First-principles data

| formula | symmetry | case | method | remark | result | lab value |
|---|---|---|---|---|---|---|
| trigonal W₃S₄Se₂ | P3m1, no. 156 | neutral sulfur vacancy defect (site 1 of 4), simulation box of 36 atoms | PBE+D3(BJ) | - | average outward relaxation of the first-neighbor shell around the defect -0.059 angstrom; largest atomic shift in the host crystal 0.062 angstrom | - |
| hcp Ni | P6₃/mmc, no. 194 | (0001)-oriented surface, 22.1 Å slab | DFT-PBEsol | - | surface energy σ 2.24 J/m2 | Ni (Fm-3m): mean surface energy 2.385 J/m² (high temperature, printed temperature unit doubtful) |
| Sb2Se3 | Pnma | sheet, 1 layer | PBE+D3(BJ) | - | cleavage energy 0.55 J/m2 | - |
| monoclinic In₄S₅Se | C2, no. 5 | - | DFT-PBE | doubtful: the k-points may have missed a band edge, or a crossing of bands | calculated largest eigenvalue gap in the neighborhood of the Fermi level 0.224 eV; calculated HOMO-LUMO gap 0.224 eV | - |